Simulation summary

With r²SCAN, we obtain for Tc3P (I-42m) a reflectance (450 nm) of 62 %, a reflectance (550 nm) of 64 %, a reflectance (633 nm) of 63 % and a reflectance (650 nm) of 64 %. Calculations on RuMg2La2 (C2/c) with r²SCAN yield a quadrupole coupling size (Mg) of 5.56 MHz, a highest NQR line (Mg) of 1.52 MHz, a field gradient Vzz (Ru) of 15.6 ×10²¹ V/m², a field gradient's asymmetry (Ru) of 0.88, a quadrupole coupling size (Ru) of 174 MHz and a highest NQR line (Ru) of 46.9 MHz. Calculations on C10H8I2N2Pd (C2/c) with r2SCAN+rVV10 yield an electrons per atom (filled shells, C 2p) of 2.6, a band centre from the valence band top (filled shells, C 2p) of -5.59 eV, an electrons per atom (filled shells, I 5p) of 5.4 and a band centre from the valence band top (filled shells, I 5p) of -1.18 eV. With r2SCAN+U, we obtain for FeBa3SbO7 (I4mm) an electron density of states mass of 0.81 m_e, an effective density of conduction states at 300 K of 1.8e+19 per cm³, a distance to the next conduction band of its spin of 0.96 eV, a hole mass of 0.98 m_e, a hole density of states mass of 3.0 m_e and an effective density of valence states at 300 K of 1.3e+20 per cm³. Calculations on CuMg14NiO16 (Pmmm) with HSE yield a sizes of the largest moments within atomic spheres (Ni) of 1.67 μB and a sizes of the largest moments within atomic spheres (Cu) of 0.75 μB. With r²SCAN, we obtain for ZnRuCa (Imma) a mean Bader charge (Ca) of 1.29 e, a mean Bader charge (Ru) of -0.97 e and a mean Bader charge (Zn) of -0.32 e. With r²SCAN, we obtain for FeCuS4 (P2/m) a nearest neighbours (S–S) of 2.07 Å, a nearest neighbours (Fe–S) of 2.26 Å and a nearest neighbours (Cu–S) of 2.41 Å. Calculations on AlIn4Au5 (P1) with r²SCAN yield a mean Bader charge (Au) of -0.84 e, a mean Bader charge (In) of 0.59 e and a mean Bader charge (Al) of 1.84 e. Calculations on Ba2MgZn3Sn4 (P-4m2) with r²SCAN yield a mean interband ε2 from 800 to 2500 nm of 15. With r²SCAN, we obtain for GdCoRu (Imma) a site moments (Gd) of 7.29 μB, a site moments (Co) of -1.83 μB and a site moments (Ru) of -0.92 μB. With r2SCAN+rVV10, we obtain for Y3Te4 (I4/mmm) a states at Fermi level with spin-orbit coupling of 0.29 per eV per atom. Calculations on La3Co2ScO9 (P-3m1) with r2SCAN+U yield a hole mass (in the ab plane) of 4.1 m_e and a hole mass (along c) of 4.8 m_e. Calculations on TiHfAsP (P-3m1) with r²SCAN yield a plasma frequency of 2.75 eV, a rms Fermi velocity of 4.13 ×10⁵ m/s, a resistivity times mean free path of 28.8 ×10⁻¹⁶ Ω m², a lowest plasma frequency of 2.09 eV, a highest plasma frequency of 3.03 eV and a resistivity times mean free path along best axis of 24.3 ×10⁻¹⁶ Ω m². Calculations on Mn2Nb3VO12 (Pc) with r2SCAN+U yield a volume of 11 Å³/atom. Calculations on KNaCmF6 (P-3) with r²SCAN yield a hole mass (in the ab plane) of 10 m_e. With r²SCAN, we obtain for Ga4Mn2Hf (I4/mmm) an elastic constant (C11) of 199 GPa, an elastic constant (C12) of 95.3 GPa, an elastic constant (C13) of 28.0 GPa, an elastic constant (C33) of 200 GPa, an elastic constant (C44) of 49.8 GPa and an elastic constant (C66) of 94.0 GPa. Calculations on DyNaO2 (I41/amd) with r²SCAN yield a hole mass (in the ab plane) of 0.66 m_e. Calculations on Zn4Fe5 (I4/mmm) with r²SCAN yield a mean Bader basin volume (Fe) of 12.3 Å³ and a mean Bader basin volume (Zn) of 12.8 Å³. With r²SCAN, we obtain for Zn3Pt4ScSr2 (P-4m2) a volume of 20 Å³/atom. Calculations on NiRhF6 (P312) with r2SCAN+U yield an effective density of valence states at 300 K of 5.7e+20 per cm³, a distance to the next valence band of its spin of 0.00 eV and a distance to the valence top of the other spin of 0.17 eV. With r2SCAN+rVV10, we obtain for NbCs3TeS3 (R3m) a mean electron effective mass of 1.40 m_e. With r2SCAN+U, we obtain for Mn2VO7P (Cm) a net magnetic moment of 0.9 μB/atom. Calculations on C8H20N2NiO6 (P21/c) with HSE yield a calculated band gap of 5.3 eV. With r²SCAN, we obtain for Nb2Ti3Zr2 (C2/m) a field gradient Vzz (Zr) of 2.87 ×10²¹ V/m², a field gradient's asymmetry (Zr) of 0.71, a quadrupole coupling size (Zr) of 12.2 MHz, a highest NQR line (Zr) of 3.39 MHz, a field gradient Vzz (Nb) of 1.71 ×10²¹ V/m² and a field gradient's asymmetry (Nb) of 0.85. With r²SCAN, we obtain for SnRhBa4 (C2/c) a net spin moment (with spin-orbit coupling) of 0.90 μB per formula unit. Calculations on Mn4InC2As (P-6m2) with r²SCAN yield a volume of 12 Å³/atom. With r²SCAN, we obtain for AlTa2C MAX phase (P63/mmc) a states at the Fermi level of 0.31 per eV per atom. With r²SCAN, we obtain for SnRh2SrSb (P4/nmm) a nearest neighbours (Rh–Sb) of 2.63 Å, a nearest neighbours (Rh–Sn) of 2.65 Å and a nearest neighbours (Sr–Rh) of 3.47 Å. With r²SCAN, we obtain for Zn2NiZr6 (P-62m) an elastic constant (C11) of 172 GPa, an elastic constant (C12) of 80.0 GPa, an elastic constant (C13) of 66.8 GPa, an elastic constant (C33) of 166 GPa and an elastic constant (C44) of 39.0 GPa. Calculations on EuSeO3Cl (Pnma) with r²SCAN yield an electron mass (along c) of 45 m_e. With r2SCAN+U+rVV10, we obtain for K3Mo2Cl9 (P63/m) a mean electron effective mass of 2.80 m_e. Calculations on VNi3Se3S (R3m) with r²SCAN yield a mean spins with what they induce (Ni) of 0.96 μB.